Calculated properties

HSE06 ΔSCF on r2SCAN geometries gives Mg on Ga's site in β-Ga2O3 (space group C2/m) (charge -1, on the Ga site with 6 O at 1.94 to 2.07 Å, atom: Ga with 6 O at 1.90 to 2.11 Å, 3.0 Å from the defect) (remark: such values missed their lab check, which had only other elements) a ΔEB(Ga 2p) relative to the same site in the perfect lattice of -0.50 eV and a Ga 2p core-level binding energy shift relative to the average over Ga sites in the perfect crystal of -0.55 eV.
LAK ΔSCF on r2SCAN geometries predicts that a Ga atom (neighbours O at 1.80, 1.83 and 1.89 Å; H at 1.57 Å; nearest metal Zn at 2.72 Å; 1.57 Å from the defect) at an O vacancy holding two H (charge 0; as two H on metals; the missing O was bonded to 2 In and 1 Ga; nearest metals Ga at 1.9 Å, In at 2.3 Å, In at 2.3 Å, In at 3.5 Å and Zn at 4.0 Å) in underdense amorphous InGaZnO4 of density 4.75 g/cm³ (remark: not checked against measurements; a learned potential made the glass) has a Ga 2p core-level binding energy shift relative to the Ga average in the defect-free film of -0.20 eV.